Simulation summary

C54 TiGe2(100) [Fddd], film thickness 3.8 Å by WC (remark: doubtful: it includes the strain energy of another functional's geometry) → surface energy γ 1.6 J m⁻²
Sc2In2AlGa3O12 [R3] by SevenNet-0 (machine-learned potential) → elastic stiffness coefficient c44 59.10 GPa, highest zone-center phonon frequency of the computed cell 633.3 cm^-1, mixing enthalpy with respect to R3 ScInAl2O6 and R3 ScInGa2O6 4.250 meV/atom, Poisson's ratio (Voigt–Reuss–Hill average) 0.321, aggregate compressional wave velocity VP 6.701 km/s, S-wave velocity of the polycrystalline material 3.444 km/s
Ta2NbC3 [P-3m1], neutral C interstitial (C_i), vs. pure elements, 24 atoms/cell by PBEsol → E_f 5.4 eV
MgCdZn2S4 [P3m1], (11-20) surface, 5.9 Å film by PBEsol → electron affinity (EA) 3.6 eV
HfTi2N3(10-10) [P-3m1], film thickness 5.3 Å by MACE-MPA-0 (machine-learned potential) → surface energy γ 2.6 J m⁻²
AsVO4 [Cmcm] by PBE → ρ 4.335 g/cm^3, average nearest-neighbour interatomic distance 1.767 Å, lattice parameter a 5.507 Å, cell parameter along the b axis 8.183 Å, cell parameter along the c axis 6.455 Å, avg. distance from As to its 4 NNs 1.738 Å
InGaAs2(11-20) [P3m1], film thickness 8.3 Å by r²SCAN0 → calculated bandgap 2.7 eV [observed: Ga0.5In0.5As (alloy, F-43m): band gap = 0.72 eV (polycrystal, 300 K, direct, n = 5e16 to 2.5e18 cm-3, photoconductivity)]
InGaAsBi [R3m], neutral As antisite on the Bi site (As_Bi), simulation box of 28 atoms by PBE → calculated energy gap between occupied and unoccupied states 0.000 eV
YInScAlN4(010) [Cm], film thickness 3.5 Å by PBE → ionisation energy 4.1 eV
Bi5SbTe9, freestanding sheet by HSE06@PBE → electron affinity (EA) 4.2 eV
SnPb3Se4 [Pm-3m] by LDA → bulk modulus B 61 GPa
ZrCuSiAs [P4/nmm] by PET-OMAD-S (machine-learned potential) → volume per atom 16 Å^3/atom
LiMnAsO4 [I-4], (100) surface, 12.4 Å film by PET-OMat-S (machine-learned potential) → surface energy γ 0.6 J m⁻²
Zn3SSeTe [P3m1], neutral Zn vacancy (V_Zn) (next to 1 S and 3 Se), simulation box of 36 atoms by PBE → largest local magnetic moment (spin contribution) 0.000 μ_B
TiN(001), film thickness 4.2 Å by PBEsol → surface energy γ 1.6 J m⁻²
NiAs-type SnCu(10-10), film thickness 14.1 Å by LDA → workfunction 4.6 eV